Calculated properties

InGaMgO4 in R3m, (11-20) surface, 6.8 Å film by GGA-PBE -> E_surf 1.06 J m-2
SiC in C2/m, (100) facet, d_slab = 10.0 Å by non-SCC DFTB (tight binding) -> E_surf 0.85 J m-2; vs measured: SiC (hexagonal, P63mc): mean surface energy = 3 J/m²
TaWC in P3m1, (11-20) facet, d_slab = 4.6 Å by GGA-PBE (remark: doubtful: it includes the strain energy of another functional's geometry) -> E_surf 3.55 J m-2
ZnSiN2 in R3m, (11-20) facet, d_slab = 6.1 Å by LDA (remark: doubtful: it includes the strain energy of another functional's geometry) -> E_surf 1.68 J m-2
WMoGe2Si2 in Amm2, (010) surface, 4.6 Å film by PET-OMAD-S (machine-learned potential) -> E_surf 1.89 J m-2
Hf4CN in Cmmm, (100) facet, d_slab = 3.8 Å by GGA-PBE -> E_surf 2.34 J m-2
orthorhombic Cu2GeSe3, (010) facet, d_slab = 11.9 Å by r²SCAN (remark: doubtful: it includes the strain energy of another functional's geometry) -> E_surf 0.31 J m-2
InGaAsSb in Pmm2, (010) facet, d_slab = 11.0 Å by GGA-PBE -> E_surf 0.41 J m-2
HfNbN2 in C2/m, (010) facet, d_slab = 6.1 Å by r²SCAN (remark: doubtful: it includes the strain energy of another functional's geometry) -> E_surf 2.51 J m-2
CsCl-type TiRu, (110) facet, d_slab = 12.9 Å by r²SCAN -> E_surf 2.79 J m-2
CdZnSeTe in R3m, (11-20) surface, 15.3 Å film by revPBE+D3 (remark: doubtful: it includes the strain energy of another functional's geometry) -> E_surf 0.48 J m-2
NbP in I41md, (110) surface, 10.6 Å film by WC (remark: doubtful: it includes the strain energy of another functional's geometry) -> E_surf 2.46 J m-2
La2O2Se in P-3m1, (11-20) facet, d_slab = 8.1 Å by MACE-MPA-0 (machine-learned potential) -> E_surf 0.79 J m-2
MgLu2Ga in Fm-3m, (110) facet, d_slab = 5.0 Å by SevenNet-0 (machine-learned potential) -> E_surf 0.77 J m-2
B20 CoSi in P213, (001) surface, 8.9 Å film by GGA-PBE -> E_surf 1.90 J m-2
WC-type NbN in P-6m2, (11-20) facet, d_slab = 7.3 Å by LDA (remark: doubtful: it includes the strain energy of another functional's geometry) -> E_surf 3.65 J m-2